Computed values

cubic K4SnO [F-43m, #216] | r2SCAN (remark: the magnetic order is undecided) | magnetic moment per atom 0.08 μB/atom
orthorhombic VMnSn2Sb2 [F222, #22] | r²SCAN+rVV10 | calculated density 7.93 g/cc | signed distance to the hull of all other phases (positive above) 106 meV per atom | cohesive energy Ec 3.55 eV/atom | electronic density of states at the Fermi level N(EF) 0.45 per eV per atom
tetragonal ZnAlON [P4_1, #76] | r2SCAN | calculated VBM–CBM gap 2.47 eV
CaAl2Te2S2 [R-3m] | r2SCAN | average volume per atom 29.0 Å3/atom